DFT results

hybrid DFT (HSE06) gives Ni_i in InGaZnO4 glass (remark: this method failed its lab check; a learned potential made the glass; only 3 of 6 sites gave a value; often metastable) a site-to-site spread (1σ) of the (+1/0) transition level above the valence band maximum of 0.38 eV.
r2SCAN+rVV10 gives hafnium strontium tantalum oxide glass (Hf0.58Sr0.31Ta0.11O1.745) (remark: a learned potential made the glass; this method failed its lab check; its conductivities tend to be low) a thermal conductivity at room temperature from Allen-Feldman theory of 0.707 W m-1 K-1 and a thermal diffusivity κ/(ρc) at room temperature of 0.306 mm²/s.
r2SCAN+rVV10 predicts that tin indium germanium oxide glass (Sn0.48In0.38Ge0.14O1.81) (remark: a learned potential made the glass) has a ρ of 6.351 g/cm³, a Young's modulus E of 106.657 GPa, an average cation coordination number of 5.565, an average distance between bonded atoms of 2.068 Å and a ΔE_f of -1.760 eV/atom.
r2SCAN+rVV10 predicts that indium zinc tungsten oxide glass (In0.64Zn0.23W0.13O1.58) (remark: a learned potential made the glass) has an ion-clamped dielectric constant of 4.45 and a static permittivity ε_s of 17.1.